reaction of water with Si(SiH3)3-F (a cluster model for silicon previously etched with a halogen) that breaks the Si-F bond in aqueous solution, microsolvated with 1 extra H2O, in neat H2O, adduct-free direct route / DLPNO-CCSD(T)/CBS//B3LYP-D4 plus ωB97M-V/SMD solvation (remark: this method missed its lab check) / overall free-energy barrier ΔG‡ (25 °C, largest climb from the reactants or any earlier minimum) 113.9 kJ mol⁻¹ / log10 k (Eyring, per bond, k in s⁻¹, 25 °C, pure water) -7.2
HfO2/SiO2/Si(110), O atom (bonded to 4 Hf at 2.11 to 2.35 Å; 2.1 Å from the defect's centre; 1.6 Å into the amorphous HfO2 from the SiO2/HfO2 interface nearest the channel's upper face) at an O vacancy (charge 0; 3.5 Å into the amorphous HfO2 from the SiO2/HfO2 interface nearest the channel's upper face) in a stack / r²SCAN ΔSCF on HSE06 geometries (remark: atoms' shifts narrowly missed their lab check; one small model of the interface) / defect-induced shift in the O 1s binding energy of the same atom 0.09 eV
B1 lead(II) selenide, S atom occupying a Se lattice site, chemical potentials referenced to the elemental phases / rev-vdW-DF2 with HSE06 band edges (remark: not checked against measurements) / formation energy ΔE_f with the Fermi level at the center of the bandgap -0.01 eV / ground-state defect charge for E_F − E_V = E_g/2 0.00 e
wurtzite AlN (P63mc), Pt on Al's site, charge +1, spin 1, about C3v symmetry, nucleus: Al with 4 N at 1.87 to 1.91 Å, 2.99 Å from the atom with the most spin, mean of 3 alike / r²SCAN on HSE06 geometries / Voronoi atomic spin population ρ 0.001 electrons
zinc blende gallium(III) phosphide, Ir atom occupying a Ga lattice site, spin magnetic moments of 0 and 1 μB in charge states +2 and +1, respectively / DD-r²SCAN / (+/2+) CTL above the VBM 0.25 eV / (+/2+) CTL below the CBM 2.11 eV
amorphous oxide with a metal composition of In:Ga:Zn = 2:1:3, O atom (bonded to 2 In and 1 Zn; 3.10 Å from the defect) at an O vacancy (charge 0; the missing O was bonded to 1 In and 2 Zn; nearest metals Zn at 1.2 Å, In at 1.8 Å, Zn at 2.5 Å, Zn at 3.3 Å and Zn at 3.3 Å) / r2SCAN (remark: such values missed their lab check; a learned potential made the glass) / nuclear quadrupole coupling constant C_Q of ¹⁷O 5.21 MHz / asymmetry parameter η of the electric field gradient tensor 0.21
Mo interstitial in a-Ta3N5, charge +4, Fermi level at the gap centre, ⟨lowest-energy site⟩ averaged over the simulation cells / r²SCAN+rVV10 on r²SCAN geometries (remark: not checked against measurements; a learned potential made the glass) / solution energy relative to bulk Mo -2.41 eV / solution energy referenced to the isolated Mo atom -8.39 eV
an O vacancy near the interface of SiO2 on 4H-SiC(1-100), 4.4 Å into the amorphous SiO2 from interface 1, at a site bonded to 2 Si / TASK (remark: one site in one model; one charge is only metastable; the same calculation in HSE06 missed its lab check) / E(+1/0) − E_V in terms of the 4H-SiC valence band edge -0.50 eV
the aqueous cleavage of the Si-C bond of Si(OH)3-CH3 (a cluster model of a low-k organosilicate) by acid hydrolysis with H3O⁺, 4 further explicit waters, etchant at 1 mol/L, dissociative path / ωB97M-V/SMD//B3LYP-D4 (remark: this method missed its lab check; a structure keeps a stray imaginary mode; probably too high, as the hydronium must stay beside the bond) / in vacuo electronic energy contribution to the free energy of activation at 25 °C 79.9 kJ mol⁻¹ / continuum solvation component of the Gibbs free energy barrier at 25 °C 40.2 kJ mol⁻¹ / ZPE part of the Gibbs barrier (25 °C) -2.7 kJ mol⁻¹ / thermal enthalpy contribution to the Gibbs free energy of activation at 25 °C -0.3 kJ mol⁻¹ / entropic contribution (−TΔS‡) to the Gibbs free energy of activation at 25 °C 50.5 kJ mol⁻¹
zincite (zinc(II) oxide), pair made of a Na atom occupying a Zn lattice site and an O vacancy, spin magnetic moments of 1 and 0 μB in charge states 0 and -1, respectively / HSE06 (remark: one charge is never the lowest (negative U)) / (−/0) CTL above the VBM 1.99 eV / (−/0) CTL below the CBM 0.56 eV
AlI3(ads) → AlI2(ads) + I(ads) on θ-CuAl2(001) (Al termination, Cl precoverage 8.2 nm⁻²), A = 1.46 nm² / RPBE//rev-vdW-DF2 (remark: the surface itself rearranges; the layer rearranges into a higher form than its reference, and a lower one may exist; the reactant is unbound in this method, so this means little) / E_TS − E_IS, with the adsorbed reactant as initial state 1.01 eV
oxidation of the Si-Si linkage in SiH2(SiH3)-SiH3 (a molecular model of silicon) in aqueous media with H2O2 as the oxidant, stepwise oxidative pathway, 1 M etchant, 4 added explicit waters / ωB97M-V/SMD//B3LYP-D4 (remark: this method missed its lab check) / in vacuo electronic energy contribution to the free energy of activation at 25 °C 78.0 kJ mol⁻¹ / continuum solvation component of the Gibbs free energy barrier at 25 °C -11.0 kJ mol⁻¹ / ZPE part of the Gibbs barrier (25 °C) 0.0 kJ mol⁻¹ / thermal enthalpy contribution to the Gibbs free energy of activation at 25 °C -1.3 kJ mol⁻¹ / entropic contribution (−TΔS‡) to the Gibbs free energy of activation at 25 °C 52.8 kJ mol⁻¹
amorphous In-Ga-O with In:Ga = 3:1, O atom (bonded to 1 In and 2 Ga at 1.92 to 2.13 Å), quenched sample no. 7, free of defects / HSE06 on r²SCAN geometries (remark: such values missed their lab check; a learned potential made the glass) / nuclear quadrupole coupling constant C_Q of ¹⁷O 2.84 MHz
amorphous In-Zn-O with In:Zn = 2:1, O atom (bonded to 3 In and 1 Zn; 1.71 Å from the defect) at an O vacancy holding two H (charge +2; as one H on metal and a hydroxyl; the missing O was bonded to 4 In; nearest metals In at 1.9 Å, In at 2.4 Å, In at 2.5 Å, In at 2.9 Å and Zn at 3.5 Å) / HSE06 on r²SCAN geometries (remark: such values missed their lab check; a learned potential made the glass; the sign means little, as η is near 1) / nuclear quadrupole coupling constant C_Q of ¹⁷O -1.61 MHz
polar Pca2₁ HfO2 containing Nd on 6.25% of cation sites together with compensating O-site vacancies on 1.56% of O sites, ε_xx = ε_yy = 0% referred to the polar phase's (001) plane, this phase's own lowest-energy orientation, one SQS realization, Hf30Nd2O63 / HSE06 on r²SCAN+rVV10 geometries (remark: not checked against measurements; 4f levels left out) / computed energy band gap (counting any defect levels) 4.94 eV
interstitial O in amorphous In-Ga-Zn oxide (In:Ga:Zn = 1:2:1) / HSE06 (relaxed in HSE06) (remark: a learned potential made the glass; not checked against measurements, and a related check on crystals missed) / standard deviation over sites of the Fermi level at which charge states -1 and -2 have equal formation energy 0.23 eV / site-to-site standard deviation of the charge transition level ε(-1/-2) relative to the VBM 0.29 eV
chlorinated α-Al2O3(0001), with 5.1 terminal Cl and 5.1 bridging OH per nm², recoil ejection of Cl from the surface, 1.37 nm² slab at 0 K, outermost Cl with 1 bond to substrate Al, launched at 6.463 eV along the outward normal, single run / r²SCAN molecular dynamics / potential energy gained by the system at time 8.8 fs 1.09 eV / potential energy gained by the system at time 19.3 fs 2.56 eV / potential energy gained by the system at time 31.3 fs 3.77 eV / potential energy gained by the system at time 47.8 fs 4.80 eV / potential energy gained by the system at time 67.3 fs 5.32 eV
hydroxylated (001) face of monoclinic-phase HfO2 bearing 7.6 bridging OH groups per square nanometer, O atom (bonded to H and C, and to Hf of the surface; donating an H bond to O) of intact adsorbed EtOH, surface coverage 0.95 nm⁻² / PBEsol ΔSCF on r²SCAN+rVV10 geometries (remark: not checked against measurements) / O 1s CLS vs. O bonded to H and C in gas-phase ethanol -0.32 eV
Si-C bond cleavage of the SiF3-CH2F cluster by the HF2⁻ anion in aqueous solution (pristine or plasma-exposed low-k film model), 3 additional explicit H₂O, etchant at 1 mol L⁻¹, associative reaction path / DLPNO-CCSD(T)/CBS//B3LYP-D4 plus ωB97M-V/SMD solvation (remark: this method missed its lab check) / relative free energy ΔG of the adduct IM1 at 25 °C (separated reactants taken as zero) -25.4 kJ mol⁻¹ / relative Gibbs energy of TS2 (Si-F formation and H transfer, 25 °C, separated reactants = 0) 3.1 kJ mol⁻¹ / ΔG of the second intermediate vs. separated reactants (adduct, 25 °C) -6.6 kJ mol⁻¹ / Gibbs energy of the third transition state relative to the separated reactants (Si-C breaks and 2 H transfers, 25 °C) 79.8 kJ/mol / G(product complex) − G(separated reactants) at 25 °C -162.7 kJ mol⁻¹
otherwise bare InN(10-10), reaction NH3(g) + Cl* → NH2* + HCl(g) (exchange with a surface group; the molecule's H atom bonds to the surface group's Cl atom, and the rest of the molecule stays on the surface) at a surface In atom, with an H-terminated N neighbour, 1.61 nm² supercell / r²SCAN+rVV10 (remark: the saddle covers only part of the step; the saddle may be that of another motion) / transition-state Bader charge of the reacting In atom 1.60 e / transition-state Bader charge of the reacting Cl atom -0.64 e / transition-state Bader charge of the reacting N atom -1.11 e / transition-state Bader charge of the reacting H atom 0.35 e
β-gallia (C2/m), Ta atom occupying a Ga lattice site, charge +1, spin 1/2, on the Ga site with 6 O at a mean 2.00 Å, about Cs symmetry, nucleus: O with 3 Ga at 1.89 to 2.08 Å and 1 Ta at 2.14 Å, 2.14 Å from the atom with the most spin, mean of 2 alike / r²SCAN on HSE06 geometries (remark: sensitive to the k-mesh; in a test radical the isotropic part was over 25% off the all-electron value) / ¹⁷O A_iso -12.8 MHz / anisotropic part b of the ¹⁷O hyperfine interaction (A∥ = a_iso + 2b) -2.04 MHz
CH3CHCH(ads) → CH3CCH(ads) + H(ads) on the Rh(100) surface / rev-vdW-DF2 (remark: not checked against measurements) / reaction energy for separately adsorbed reactants and products -0.72 eV
SiO2(101) surface (α-cristobalite) bearing 4.9 OH/nm² as single silanols, reaction O-VO(OiPr)2* + H → O-VO(OiPr)* + iPrOH (ligand's removal by a hydrogen atom; following O-H* + VO(OiPr)3 → O-VO(OiPr)2* + iPrOH; the grafted V is bonded to one O of the surface), surface supercell of 1.63 nm² / ωB97M-V//r²SCAN+rVV10 (remark: not checked against measurements) / E_a (relative to the adsorbed state) 0.35 eV / TS energy vs. separated reactants 0.39 eV / reverse activation energy from the adsorbed products 3.27 eV / overall energy barrier including desorption (largest rise from any state to a later one) 1.19 eV
zinc-blende GaAs (F-43m), C on As's site next to a vacancy of Ga, net spin 2 μB at charge -2 and 1 μB at charge -3 / HISS (remark: the pair isn't bound at some charges; such values missed their lab check) / lattice relaxation energy in charge state -2, starting from the relaxed structure of charge state -3 0.23 eV / Huang–Rhys factor in charge state -2, starting from the geometry of charge state -3 18 / ħΩ (charge -2, -2/-3 configuration coordinate) 12 meV / lattice relaxation energy in charge state -3, starting from the relaxed structure of charge state -2 0.37 eV / Huang–Rhys factor in charge state -3, starting from the geometry of charge state -2 26 / ħΩ (charge -3, -2/-3 configuration coordinate) 14 meV
C (Fd-3m), Ir on C's site, charge 0, spin 1/2, about C3v symmetry, nucleus: C with 4 C at 1.52 to 1.55 Å, 4.01 Å from the atom with the most spin, mean of 3 alike / DD-PBE0 on HSE06 geometries / isotropic ¹³C hyperfine coupling constant 15.9 MHz / anisotropic ¹³C HFC A_aniso (A∥ = A_iso + 2A_aniso) 1.41 MHz / Voronoi atomic spin population ρ 0.011 electrons
gas-phase reaction ZrF(OMe)3 → ZrF(OMe)2 + OMe / a collision-limit estimate on PBE0-D3(BJ) (remark: not checked against measurements) / common logarithm of an upper bound on the high-pressure-limit rate constant in s⁻¹ at 200 °C -30.7 / common logarithm of an upper bound on the high-pressure-limit rate constant in s⁻¹ at 300 °C -21.9 / common logarithm of an upper bound on the high-pressure-limit rate constant in s⁻¹ at 400 °C -15.7
Se vacancy–F complex near the amorphous Al2O3/monolayer WSe2 interface, d = 1.6 Å from interface 1 into ML WSe2 / r²SCAN+rVV10 (remark: one site in one model; includes a wider rearrangement of the stack; not checked against measurements) / E_bind of F (isolated-atom reference, positive = stable against loss of the atom), same charge 0 with and without the atom 4.40 eV / E_bind of F (isolated-atom reference, positive = stable against loss of the atom), same charge -1 with and without the atom 5.94 eV / E_bind of F (isolated-atom reference, positive = stable against loss of the atom), same charge -2 with and without the atom 6.29 eV / atomic F binding energy (positive if bound), E_F at the VBM of single-layer WSe2 5.12 eV / E_b (>0 bound, free F atom reference) at midgap E_F in ML WSe2 5.57 eV
amorphous Ga-Zn-O with Ga:Zn = 1:1, O atom (bonded to 2 Ga and 1 Zn; 3.72 Å from the defect) at an O vacancy with one H 2.8 Å away (charge -1; as H on metal; the missing O was bonded to 2 Ga and 1 Zn; the metals nearest to the vacant site are Ga at 1.5 Å, Zn at 1.9 Å, Ga at 2.1 Å, Zn at 3.3 Å and Ga at 3.4 Å) / LAK on r²SCAN geometries (remark: such values missed their lab check; a learned potential made the glass; metals trap two of the electrons) / nuclear quadrupole coupling constant C_Q of ¹⁷O 3.53 MHz
a free-standing (-111) film of 6 cation layers cut from monoclinic (P21/c) ZrO2, with 2 H2O taken up on each face, doped with 1 Al for Zr and 1 interstitial H per 44 Å² cell, dopants in the second cation layer / LDA on r²SCAN+rVV10 geometries (remark: not checked against measurements; sensitive to the arrangement of H) / doping-induced change in the vacuum level difference (dopant-side surface minus opposite surface) -0.12 eV
inward diffusion of O at the C49-TiSi2(021) surface terminated by Si, axes a < c < b, the most weakly bound atom of an adsorbed layer of 9.8 O atoms/nm² (8 per cell), with the others left on the surface, from its most stable site on the surface to that up to 2.37 Å deep / rev-vdW-DF2 (remark: not checked against measurements; the real surface would probably be partly covered by its own adatoms; the layer reconstructs the surface, and other reconstructions may be lower; the highest saddle may be that of a move along the surface; not the effective barrier, as the route passes a lower minimum that would trap the atom) / saddle-point energy relative to the initial site, ZPE not included 1.02 eV
the reaction HCO* → CO* + H* on Si-terminated ZrSi2(021) (axes c < a < b) / rev-vdW-DF2 (remark: not checked against measurements) / reaction energy for separately adsorbed reactants and products -0.09 eV
interstitial O near the interface of amorphous Al2O3 on amorphous InGaZnO4, 0.5 Å into the amorphous InGaZnO4 from interface 2, bonded to 1 O + 1 Zn at charge +2, bonded to 1 Al + 2 In + 1 Zn at charge -2 / HSE06 (remark: one site in one model; not converged with the cell's size; its depth differs with its charge; this method missed its lab check) / spacing of the (q/q−1) and (q+1/q) charge transition levels, U_eff = ε(q/q−1) − ε(q+1/q), at q = 0 0.33 eV